gaseous Cu(nacnac)(NCMe), name: (acetonitrile)(N,N'-dimethyl-2,4-pentanediiminato)copper by B2GP-PLYP-D3(BJ)//ωB97X-D3(BJ) (remark: not checked against measurements; the ion is at best metastable) → VDE (anion) 1.32 eV
gaseous Co(CO)2(NO)(NCMe), name: (acetonitrile)dicarbonyl(nitrosyl)cobalt by B2GP-PLYP-D3(BJ)//ωB97X-D3(BJ) (remark: not checked against measurements) → vertical detachment energy (VDE) of the anion as a loosely bound fragment complex 2.25 eV